* CH3C(CH2)CH3 adsorbed on Mo(111): rev-vdW-DF2 change in zero-point energy upon adsorption -0.06 eV, net atoms-in-molecules (AIM) charge of the adsorbate -0.76 e, change in work function due to adsorption of one adsorbate per 1.2 nm² -0.44 eV, wavenumber of the stiffest harmonic adsorbate mode 2994 1/cm
* TiN(100) (clean surface), benzaldehyde adsorbed, 1.16 nm² cell: transition-state theory on rev-vdW-DF2//r2SCAN+rVV10 (remark: not checked against measurements) Arrhenius desorption activation energy of the intact molecule at 250 °C 1.84 eV, base-10 logarithm of the rate constant for desorption of the intact molecule in s⁻¹ at 150 °C -2.8, base-10 logarithm of the rate constant for desorption of the intact molecule in s⁻¹ at 250 °C 1.4, base-10 logarithm of the rate constant for desorption of the intact molecule in s⁻¹ at 350 °C 4.2, base-10 logarithm of the rate constant for desorption of the intact molecule in s⁻¹ at 450 °C 6.3
* the reaction Al(CH3CH(CH2)CH3)(Cp)* → Al(CH3CH(CH2)CH3)* + (Cp)* on Al-terminated RuAl(100): optB88-vdW//rev-vdW-DF2 (remark: this method puts whole depositions too far uphill) reaction energy relative to isolated adsorbed species, without coadsorbate interactions 0.39 eV
* bond scission of adsorbed CH3CHCHCH2 that gives CH2CHCHCH2* and H* on ruthenium (10-11): rev-vdW-DF2 C-H bond length in the transition state (breaking bond) 1.52 Å, ν_imag of the transition state (magnitude, slab frozen) 882 1/cm, transition-state net Bader charge of the adsorbate -0.43 e, ΔZPE‡ (forward) -0.12 eV
* [PdCl2(OH)(H2O)]⁻ dissolved in water, square planar, singlet: ωB97M-V/SMD//B3LYP-D4 with no outer waters palladium–chlorine Wiberg bond order (WBO) 0.41, Pd-OH bond order (Wiberg) 0.54, Pd–O(H2O) WBI 0.22
* Cl adsorbed on clean cubic TaN(100), coverage 20.8 nm⁻², reaction HCl(g) → Cl(surface) + 1/2 H2(g), 0.77 nm² cell: RPBE//r2SCAN+rVV10 (remark: not checked against measurements; a rebuilt layer, which a real surface needn't reach; r2SCAN+rVV10's magnetism here may be an artefact; the slab may be too thin; the starting surface has a lower form) integral reaction energy at this coverage, averaged from zero coverage -0.81 eV
* the gas-phase reaction Co(MeCp)2 + H2O → Co(MeCp)(OH) + MeCpH: transition-state theory on PBE0-D3(BJ) (remark: not checked against measurements; a ground state's spin is unsure; the products need a change of spin; the barrier from the reactants' complex may be much higher) log10(k′/s⁻¹), with k′ the pseudo-first-order rate constant at 100 Pa co-reactant and 200 °C -9.1, log10(k′/s⁻¹), with k′ the pseudo-first-order rate constant at 100 Pa co-reactant and 300 °C -7.1, log10(k′/s⁻¹), with k′ the pseudo-first-order rate constant at 100 Pa co-reactant and 400 °C -5.6
* NbCl* + H* → Nb* + HCl* on an Si-terminated NbSi2(10-12) slab: rev-vdW-DF2 (remark: this method missed its lab check) energy barrier measured from the isolated adsorbed reactants 2.80 eV
* threefold-coordinated Ge site (two Ge neighbors, one O neighbor) with F added to its dangling bond near the SiO2/Ge(001) boundary, 0.6 Å into the Ge from interface 1: HSE (remark: one site in one model; the site was built around H, so may be tight; a lower structure may be missing; not checked against measurements) passivation energy relative to F2 molecules (negative if exothermic) with the Fermi level at Ge midgap -3.79 eV, reaction energy for passivation by HF with release of 1/2 H2 (EF at Ge mid-gap, negative = exothermic) -0.89 eV
* w-AlN:Sb with Sb at 33.3% of cation sites, stress-free, one quasi-random Al32Sb16N48 cell: r²SCAN (remark: the same calculation in r2SCAN+rVV10 missed its lab check; the gap is narrow, which makes responses unsure) in-plane optical dielectric constant (perpendicular to c) 9.17, εzz^∞ (z ∥ c) 8.26
* Cl occupying the oxygen site in amorphous 10:1:1 In-Ga-Zn oxide, mean over sites, Fermi level at the conduction band minimum, against ½Cl2 and ½O2: DD-PBE0 (remark: a learned potential made the glass; not checked against measurements; some sites trap no further electrons) ΔEf (charge +1) 1.68 eV
* gas-phase dissociative ionization e⁻ + SnMe3(CH2SiMe3) → SnMe2(CH2SiMe3) + CH3⁺ + 2 e⁻: ωB97M-V//ωB97X-D3(BJ) (remark: not checked against measurements) minimum energy thermochemically required for the reaction at 0 K 12.72 eV
* 4H-carborundum [P6_3mc, No. 186], complex of a substitutional titanium impurity at the silicon site and interstitial carbon (Ti_Si–C_i), 4H polytype, charge 0, Cs symmetry, local vibrational mode: the highest of 3, mainly a stretch of C-C: PBEsol at r2SCAN's lattice ν_harm 1511 1/cm
* MgF2(110) surface, ligand transfer F* + BCl3 → Cl* + BFCl2, which hands Cl to a top Mg atom (originally bonded to 5 F), 1.58 nm² cell: RPBE//r2SCAN+rVV10 (remark: r2SCAN+rVV10 missed its lab check on barriers; a higher saddle may lie on the way; no saddle was found; the ligand ends on another atom) overall energy barrier, desorption included (largest energy rise from any state to any later state) 0.25 eV
* sinoite (disilicon dinitride oxide), complex of a substitutional aluminum impurity at the silicon site and a nitrogen vacancy (Al_Si–V_N), charge -1, spin 1/2, about C1 symmetry: PBEsol on HSE06 geometries spin population summed over all Al atoms 0.10 electrons, spin population summed over all N atoms 0.19 electrons, spin population summed over all O atoms 0.08 electrons, spin population summed over all Si atoms 0.63 electrons
* amorphous InGaZnO4, In atom (bonded to 6 O; 3.73 Å from the defect) at an O vacancy (charge +2; the missing O was bonded to 1 Ga and 2 Zn; nearest metals Zn at 2.0 Å, Zn at 2.0 Å, Ga at 2.6 Å, Ga at 2.9 Å and In at 3.7 Å): HSE06 on r2SCAN geometries (remark: such values missed their lab check, which had only other elements; a learned potential made the glass; includes a lasting rearrangement of the glass) ¹¹⁵In quadrupole coupling C_Q (eQV_zz/h) -320 MHz
* Cu (copper) [Fm-3m, No. 225], in hydrostatic tension: r²SCAN (remark: not checked against measurements) ideal hydrostatic tensile strength (first maximum of the true stress) 23.3 GPa, average engineering linear strain at the stress maximum 14 %, ideal strength normalized by the triaxial modulus 3B 0.048
* amorphous In-Ga-Zn-O (In:Ga:Zn = 1:4:1), O atom (neighbours Ga at 1.81 Å (which has 4 O), Ga at 1.85 Å (4 O), Zn at 1.99 Å (5 O)), defect-free, quenched sample 1: r²SCAN (remark: not checked against measurements; a learned potential made the glass) initial-state O 1s core-level binding energy shift relative to the O average in the defect-free film 0.39 eV
* zinc-blende boron nitride, substitutional aluminum impurity at the boron site (Al_B): HSE shortest Al–N bond length, q = 0 1.75 Å, Al off-site displacement, q = 0 0.00 Å
* decomposition of surface-bound SiI3N(CH3)2 to surface-bound N(CH3)2 and SiI3 on silicon-terminated tetragonal WSi2(112): optB88-vdW//rev-vdW-DF2 (remark: not checked against measurements) reaction energy relative to isolated adsorbed species, without coadsorbate interactions -1.22 eV
* non-crystalline SiO2 carrying 4.1 Si-CH3 terminations per nm² of surface, O atom (in C5H10O2; bonded to C, and to Si of the surface) of reacted tBuCOOH (turned into C6H13O2 (with CH3 from the slab, on Si)), coverage 0.69 per nm²: r2SCAN on r2SCAN+rVV10 geometries (remark: one small patch, and a learned potential made the glass; other products may be lower) ground-state QTAIM charge of O -1.40 e, Bader charge of O with the core hole (hole charge included) -0.80 e, increase in the adsorbate's Bader electron population with the core hole (an overestimate of the charge transfer) 0.30
* amorphous In-Ga-Zn-O (In:Ga:Zn = 1:2:1), Zn atom (bonded to 4 O at 1.93 to 2.04 Å), defect-free, quenched sample 1: LAK on r2SCAN geometries (remark: such values missed their lab check; a learned potential made the glass) C_Q(⁶⁷Zn) 34.4 MHz
* LuSi (lutetium monosilicide) [Cmcm, No. 63], off-center substitutional Cl at the Si site: GGA-PBEsol (remark: not checked against measurements) relative formation energy of Cl (most stable site = 0) under extreme Lu-rich conditions, at which a native defect forms at no energy cost 0.00 eV, relative formation energy of Cl (most stable site = 0) under extreme Si-rich conditions, at which a native defect forms at no energy cost 0.91 eV, relative formation energy of Cl (most stable site = 0) at chemical potentials midway between the two limits 0.00 eV
* two-atom system of uncharged Ca and Mo in free space, lowest electronic state found, spin-unrestricted: scalar-relativistic CCSD(T) (remark: unlike r2SCAN's) Nα − Nβ at R = 1.3 Å 2, Nα − Nβ at R = 1.4 Å 2, Nα − Nβ at R = 1.5 Å 2, Nα − Nβ at R = 1.6 Å 2, Nα − Nβ at R = 2.4 Å 6